[PET-OMat-S (machine-learned potential)] Zn3HgS4 [P-43m]: formation energy referenced to the F-43m phases of ZnS and HgS = 17.48 meV per atom